Computed values

r2SCAN predicts that Ba₃Sb₂P₄ [P2₁/c, No. 14] has a cell volume per atom of 31.2 Å³/atom.
r2SCAN+rVV10 predicts that MnFeSnSe₃ [P2₁/m, No. 11] has a crystal density of 5.76 g cm⁻³, a decomposition energy (negative if stable) of 71 meV/atom, an atomisation energy per atom of 3.85 eV atom⁻¹ and a D(E_F) of 0.10 per eV per atom.
As measured, B2O3 (amorphous) has a density of 1.843 g/cm³. As measured, B2O3 (phase not stated) has a cohesive energy of 3145.7 kJ/mol (298 K, standard enthalpy of atomisation). r2SCAN predicts that B₂O₃ [Pbcn, No. 60] has a crystal density of 3.09 g cm⁻³, a decomposition energy (negative if stable) of 23 meV/atom and an atomisation energy per atom of 6.70 eV atom⁻¹.
HSE06 predicts that K₄Cr₄Te₇Se [R3m, No. 160] has a formation enthalpy of -0.77 eV atom⁻¹.
r2SCAN+rVV10 predicts that Ba₄P₂Te [I-42d, No. 122] has a formation enthalpy of -1.53 eV atom⁻¹.
a learned potential, on a structure that it relaxed and DFT didn't predicts that Sr2MnMoO6 [P21/c] (partner: GaAs(110)) has a work of adhesion W_ad with GaAs(110) from a machine-learning potential (structure relaxed with that potential, not DFT) of 0.66 J/m^2, a wetting ratio W_ad/2γ with GaAs(110) (ML potential at its own optimized geometry, not DFT-optimized) of 0.31 and a MLIP-predicted interfacial energy γ with GaAs(110) for a geometry optimized by the MLIP rather than DFT of 1.26 J/m^2.
r2SCAN+rVV10 predicts that Ga₂TaSe₅ [C2, No. 5] has a calculated energy gap of 0.06 eV.
r2SCAN gives the BaMgSbBr(102) surface [P4/nmm, No. 129] an E_surf of 0.31 J/m^2.
r2SCAN, quasi-harmonic to first order predicts that ScVCoB₆ [Pmma, No. 51] has a mean linear thermal expansion coefficient at 300 K from r2SCAN of 6.3 ×10⁻⁶ K⁻¹, a mean linear CTE (300–1000 K, r2SCAN) of 8.5 ×10⁻⁶ K⁻¹, an average Grüneisen parameter at 300 K (r2SCAN) of 1.47 and an α_V B_T (300 K, r²SCAN) of 4.61 MPa/K.
r2SCAN+rVV10 gives BeGaSiP3 [I-42d] a calculated direct band gap of 1.43 eV.
r2SCAN gives LaV3SiBi [Pmmn] a formation enthalpy of -0.69 eV atom⁻¹.
r2SCAN predicts that the Fe₆InSn(11-20) surface [P-6m2, No. 187] has an electron work function of 4.15 eV.
r2SCAN+U gives the Cu₂NiCl₆(201) surface [C2/m, No. 12] an E_surf of 0.06 J/m^2.
r2SCAN predicts that SrThN₂ [R-3m, No. 166] has a crystal density of 7.89 g cm⁻³, a decomposition energy (negative if stable) of -177 meV/atom and an atomisation energy per atom of 5.86 eV atom⁻¹.
r2SCAN gives TiW2Ni [Pmmm] a maximum local magnetic moment of 0.55 μB, a saturation magnetisation μ_0M_s of 0.00 T, a Fermi-level spin polarization magnitude of 0.00 % and an E(lowest non-FM order) − E(FM) of -16 meV per magnetic atom.
r2SCAN gives K₂Ba₂SCl₄ [Pmm2, No. 25] a net spin moment of 0.00 Bohr magnetons per atom.